Calculated properties

We ran a collision-limit estimate on CCSD(T)//PBE0-D3(BJ) on the gas-phase reaction GaMe2(OH) → GaMe2 + OH (remark: not checked against measurements) and found that its log10 of an upper bound on the high-pressure rate constant in s⁻¹ at 200 °C is -33.3, its log10 of an upper bound on the high-pressure rate constant in s⁻¹ at 300 °C is -24.4 and its log10 of an upper bound on the high-pressure rate constant in s⁻¹ at 400 °C is -18.2.
When the gas-phase reaction HfCp2F2 → HfCp2F + F is calculated with a collision-limit estimate on ωB97M-V//PBE0-D3(BJ) (remark: not checked against measurements), the log10 of an upper bound on the high-pressure rate constant in s⁻¹ at 200 °C is -49.4, the log10 of an upper bound on the high-pressure rate constant in s⁻¹ at 300 °C is -37.8 and the log10 of an upper bound on the high-pressure rate constant in s⁻¹ at 400 °C is -29.6.
We ran a collision-limit estimate on CCSD(T)//PBE0-D3(BJ) on the gas-phase reaction Ge(SiH3)Cl3 → GeCl3 + SiH3 (remark: not checked against measurements) and found that its log10 of an upper bound on the high-pressure rate constant in s⁻¹ at 200 °C is -14.6, its log10 of an upper bound on the high-pressure rate constant in s⁻¹ at 300 °C is -8.9 and its log10 of an upper bound on the high-pressure rate constant in s⁻¹ at 400 °C is -4.8.
We ran a collision-limit estimate on ωB97M-V//PBE0-D3(BJ) on the gas-phase reaction GaCl2(acac) → GaCl(acac) + Cl (acac: acetylacetonato) (remark: not checked against measurements) and found that its log10 of an upper bound on the high-pressure rate constant in s⁻¹ at 200 °C is -30.9, its log10 of an upper bound on the high-pressure rate constant in s⁻¹ at 300 °C is -22.5 and its log10 of an upper bound on the high-pressure rate constant in s⁻¹ at 400 °C is -16.5.
When the gas-phase reaction [AlI3]2 → 2 AlI3 is calculated with a collision-limit estimate on PBE0-D3(BJ) (remark: not checked against measurements), the log10 of an upper bound on the high-pressure rate constant in s⁻¹ at 200 °C is 6.1, the log10 of an upper bound on the high-pressure rate constant in s⁻¹ at 300 °C is 8.4 and the log10 of an upper bound on the high-pressure rate constant in s⁻¹ at 400 °C is 10.1.
We ran a collision-limit estimate on r2SCAN-D4//PBE0-D3(BJ) on the gas-phase reaction InCl2(OSiMe3) → InCl2 + OSiMe3 (remark: not checked against measurements) and found that its log10 of an upper bound on the high-pressure rate constant in s⁻¹ at 200 °C is -17.5, its log10 of an upper bound on the high-pressure rate constant in s⁻¹ at 300 °C is -10.9 and its log10 of an upper bound on the high-pressure rate constant in s⁻¹ at 400 °C is -6.4.
We ran a collision-limit estimate on ωB97M-V//PBE0-D3(BJ) on the gas-phase reaction HfF4(thf) → HfF4 + THF (thf: tetrahydrofuran) (remark: not checked against measurements) and found that its log10 of an upper bound on the high-pressure rate constant in s⁻¹ at 200 °C is 6.3, its log10 of an upper bound on the high-pressure rate constant in s⁻¹ at 300 °C is 8.2 and its log10 of an upper bound on the high-pressure rate constant in s⁻¹ at 400 °C is 9.6.
We ran a collision-limit estimate on r2SCAN-D4//PBE0-D3(BJ) on the gas-phase reaction SnHMe3 → SnMe3 + H (remark: not checked against measurements) and found that its log10 of an upper bound on the high-pressure rate constant in s⁻¹ at 200 °C is -17.2, its log10 of an upper bound on the high-pressure rate constant in s⁻¹ at 300 °C is -11.3 and its log10 of an upper bound on the high-pressure rate constant in s⁻¹ at 400 °C is -7.1.
When the gas-phase reaction InH3(PMe3) → InH3 + PMe3 is calculated with a collision-limit estimate on PBE0-D3(BJ) (remark: not checked against measurements), the log10 of an upper bound on the high-pressure rate constant in s⁻¹ at 200 °C is 6.8, the log10 of an upper bound on the high-pressure rate constant in s⁻¹ at 300 °C is 8.5 and the log10 of an upper bound on the high-pressure rate constant in s⁻¹ at 400 °C is 9.8.
When the gas-phase reaction Zr(NH2)2(NMe2)2 → Zr(NH2)(NMe2)2 + NH2 is calculated with a collision-limit estimate on PBE0-D3(BJ) (remark: not checked against measurements), the log10 of an upper bound on the high-pressure rate constant in s⁻¹ at 200 °C is -26.2, the log10 of an upper bound on the high-pressure rate constant in s⁻¹ at 300 °C is -18.6 and the log10 of an upper bound on the high-pressure rate constant in s⁻¹ at 400 °C is -13.3.
When the gas-phase reaction SiCl3(NHiPr) → SiCl3 + NHiPr is calculated with a collision-limit estimate on CCSD(T)//PBE0-D3(BJ) (remark: not checked against measurements), the log10 of an upper bound on the high-pressure rate constant in s⁻¹ at 200 °C is -29.0, the log10 of an upper bound on the high-pressure rate constant in s⁻¹ at 300 °C is -20.4 and the log10 of an upper bound on the high-pressure rate constant in s⁻¹ at 400 °C is -14.4.
We ran a collision-limit estimate on r2SCAN-D4//PBE0-D3(BJ) on the gas-phase reaction GaMe → Ga + Me (remark: not checked against measurements) and found that its log10 of an upper bound on the high-pressure rate constant in s⁻¹ at 200 °C is -11.1, its log10 of an upper bound on the high-pressure rate constant in s⁻¹ at 300 °C is -6.4 and its log10 of an upper bound on the high-pressure rate constant in s⁻¹ at 400 °C is -3.1.
When the gas-phase reaction Sc(guan)3 → Sc(guan)2 + guan (guan: N,N'-diisopropyl-2-dimethylamidoguanidinato) is calculated with a collision-limit estimate on ωB97M-V//PBE0-D3(BJ) (remark: not checked against measurements; the functionals disagree widely), the log10 of an upper bound on the high-pressure rate constant in s⁻¹ at 200 °C is -29.3, the log10 of an upper bound on the high-pressure rate constant in s⁻¹ at 300 °C is -20.1 and the log10 of an upper bound on the high-pressure rate constant in s⁻¹ at 400 °C is -13.6.
When the gas-phase reaction Sr(MeCp)2 → Sr(MeCp) + MeCp is calculated with a collision-limit estimate on PBE0-D3(BJ) (remark: not checked against measurements), the log10 of an upper bound on the high-pressure rate constant in s⁻¹ at 200 °C is -18.6, the log10 of an upper bound on the high-pressure rate constant in s⁻¹ at 300 °C is -11.9 and the log10 of an upper bound on the high-pressure rate constant in s⁻¹ at 400 °C is -7.1.
When the gas-phase reaction HfCl4(NMe3) → HfCl4 + NMe3 is calculated with a collision-limit estimate on ωB97M-V//PBE0-D3(BJ) (remark: not checked against measurements), the log10 of an upper bound on the high-pressure rate constant in s⁻¹ at 200 °C is 7.3, the log10 of an upper bound on the high-pressure rate constant in s⁻¹ at 300 °C is 9.2 and the log10 of an upper bound on the high-pressure rate constant in s⁻¹ at 400 °C is 10.6.
When the gas-phase reaction SiF3(OMe) → SiF3 + OMe is calculated with a collision-limit estimate on ωB97M(2)//PBE0-D3(BJ) (remark: not checked against measurements), the log10 of an upper bound on the high-pressure rate constant in s⁻¹ at 200 °C is -39.0, the log10 of an upper bound on the high-pressure rate constant in s⁻¹ at 300 °C is -28.9 and the log10 of an upper bound on the high-pressure rate constant in s⁻¹ at 400 °C is -21.8.
When the gas-phase reaction ScCp2(NMe2) → ScCp2 + NMe2 is calculated with a collision-limit estimate on ωB97M-V//PBE0-D3(BJ) (remark: not checked against measurements; unsure, as CCSD(T) disagrees), the log10 of an upper bound on the high-pressure rate constant in s⁻¹ at 200 °C is -13.3, the log10 of an upper bound on the high-pressure rate constant in s⁻¹ at 300 °C is -7.4 and the log10 of an upper bound on the high-pressure rate constant in s⁻¹ at 400 °C is -3.3.
When the gas-phase reaction InCl2(OtBu) → InCl2 + OtBu is calculated with a collision-limit estimate on PBE0-D3(BJ) (remark: not checked against measurements), the log10 of an upper bound on the high-pressure rate constant in s⁻¹ at 200 °C is -10.9, the log10 of an upper bound on the high-pressure rate constant in s⁻¹ at 300 °C is -5.5 and the log10 of an upper bound on the high-pressure rate constant in s⁻¹ at 400 °C is -1.7.
We ran a collision-limit estimate on r2SCAN-D4//PBE0-D3(BJ) on the gas-phase reaction Ti(NMe2)(OMe)3 → Ti(OMe)3 + NMe2 (remark: not checked against measurements) and found that its log10 of an upper bound on the high-pressure rate constant in s⁻¹ at 200 °C is -11.2, its log10 of an upper bound on the high-pressure rate constant in s⁻¹ at 300 °C is -5.6 and its log10 of an upper bound on the high-pressure rate constant in s⁻¹ at 400 °C is -1.6.
We ran a collision-limit estimate on CCSD(T)//PBE0-D3(BJ) on the gas-phase reaction Ir(MeCp)(CO)2 → Ir(MeCp)(CO) + CO (remark: not checked against measurements; a ground state's spin is unsure) and found that its log10 of an upper bound on the high-pressure rate constant in s⁻¹ at 200 °C is -12.5, its log10 of an upper bound on the high-pressure rate constant in s⁻¹ at 300 °C is -7.1 and its log10 of an upper bound on the high-pressure rate constant in s⁻¹ at 400 °C is -3.3.
We ran a collision-limit estimate on CCSD(T)//PBE0-D3(BJ) on the gas-phase reaction BHMe2 → BMe2 + H (remark: not checked against measurements) and found that its log10 of an upper bound on the high-pressure rate constant in s⁻¹ at 200 °C is -31.1, its log10 of an upper bound on the high-pressure rate constant in s⁻¹ at 300 °C is -22.7 and its log10 of an upper bound on the high-pressure rate constant in s⁻¹ at 400 °C is -16.8.
When the gas-phase reaction [AlFCl2]2 → 2 AlFCl2 is calculated with a collision-limit estimate on ωB97M(2)//PBE0-D3(BJ) (remark: not checked against measurements), the log10 of an upper bound on the high-pressure rate constant in s⁻¹ at 200 °C is -0.8, the log10 of an upper bound on the high-pressure rate constant in s⁻¹ at 300 °C is 2.8 and the log10 of an upper bound on the high-pressure rate constant in s⁻¹ at 400 °C is 5.3.
When the gas-phase reaction SnMe3(NH2) → SnMe3 + NH2 is calculated with a collision-limit estimate on ωB97M-V//PBE0-D3(BJ) (remark: not checked against measurements), the log10 of an upper bound on the high-pressure rate constant in s⁻¹ at 200 °C is -18.0, the log10 of an upper bound on the high-pressure rate constant in s⁻¹ at 300 °C is -11.8 and the log10 of an upper bound on the high-pressure rate constant in s⁻¹ at 400 °C is -7.5.
We ran a collision-limit estimate on CCSD(T)//PBE0-D3(BJ) on the gas-phase reaction Mo(NtBu)2(NH2)2 → Mo(NtBu)2(NH2) + NH2 (remark: not checked against measurements) and found that its log10 of an upper bound on the high-pressure rate constant in s⁻¹ at 200 °C is -19.6, its log10 of an upper bound on the high-pressure rate constant in s⁻¹ at 300 °C is -13.0 and its log10 of an upper bound on the high-pressure rate constant in s⁻¹ at 400 °C is -8.3.
When the gas-phase reaction GaF3(NMe3) → GaF3 + NMe3 is calculated with a collision-limit estimate on PBE0-D3(BJ) (remark: not checked against measurements), the log10 of an upper bound on the high-pressure rate constant in s⁻¹ at 200 °C is -0.9, the log10 of an upper bound on the high-pressure rate constant in s⁻¹ at 300 °C is 2.4 and the log10 of an upper bound on the high-pressure rate constant in s⁻¹ at 400 °C is 4.8.
When the gas-phase reaction SnH3(NiPr2) → SnH3 + NiPr2 is calculated with a collision-limit estimate on r2SCAN-D4//PBE0-D3(BJ) (remark: not checked against measurements), the log10 of an upper bound on the high-pressure rate constant in s⁻¹ at 200 °C is -4.8, the log10 of an upper bound on the high-pressure rate constant in s⁻¹ at 300 °C is -0.7 and the log10 of an upper bound on the high-pressure rate constant in s⁻¹ at 400 °C is 2.2.
We ran a collision-limit estimate on CCSD(T)//PBE0-D3(BJ) on the gas-phase reaction TaCl4(OH) → TaCl4 + OH (remark: not checked against measurements) and found that its log10 of an upper bound on the high-pressure rate constant in s⁻¹ at 200 °C is -28.7, its log10 of an upper bound on the high-pressure rate constant in s⁻¹ at 300 °C is -20.6 and its log10 of an upper bound on the high-pressure rate constant in s⁻¹ at 400 °C is -14.9.
We ran a collision-limit estimate on CCSD(T)//PBE0-D3(BJ) on the gas-phase reaction SeH(CF3) → SeH + CF3 (remark: not checked against measurements) and found that its log10 of an upper bound on the high-pressure rate constant in s⁻¹ at 200 °C is -12.0, its log10 of an upper bound on the high-pressure rate constant in s⁻¹ at 300 °C is -6.9 and its log10 of an upper bound on the high-pressure rate constant in s⁻¹ at 400 °C is -3.3.
We ran a collision-limit estimate on r2SCAN-D4//PBE0-D3(BJ) on the gas-phase reaction SI2 → SI + I (remark: not checked against measurements; spin-orbit coupling is treated only roughly) and found that its log10 of an upper bound on the high-pressure rate constant in s⁻¹ at 200 °C is -0.6, its log10 of an upper bound on the high-pressure rate constant in s⁻¹ at 300 °C is 2.2 and its log10 of an upper bound on the high-pressure rate constant in s⁻¹ at 400 °C is 4.2.
When the gas-phase reaction In(OSiMe3)3 → In(OSiMe3)2 + OSiMe3 is calculated with a collision-limit estimate on CCSD(T)//PBE0-D3(BJ) (remark: not checked against measurements), the log10 of an upper bound on the high-pressure rate constant in s⁻¹ at 200 °C is -21.1, the log10 of an upper bound on the high-pressure rate constant in s⁻¹ at 300 °C is -13.7 and the log10 of an upper bound on the high-pressure rate constant in s⁻¹ at 400 °C is -8.5.
When the gas-phase reaction YCp2Et → YCp2 + Et is calculated with a collision-limit estimate on ωB97M-V//PBE0-D3(BJ) (remark: not checked against measurements), the log10 of an upper bound on the high-pressure rate constant in s⁻¹ at 200 °C is -11.9, the log10 of an upper bound on the high-pressure rate constant in s⁻¹ at 300 °C is -6.4 and the log10 of an upper bound on the high-pressure rate constant in s⁻¹ at 400 °C is -2.6.
When the gas-phase reaction MoCl5(SMe) → MoCl5 + SMe is calculated with a collision-limit estimate on PBE0-D3(BJ) (remark: not checked against measurements), the log10 of an upper bound on the high-pressure rate constant in s⁻¹ at 200 °C is 9.3, the log10 of an upper bound on the high-pressure rate constant in s⁻¹ at 300 °C is 10.8 and the log10 of an upper bound on the high-pressure rate constant in s⁻¹ at 400 °C is 11.9.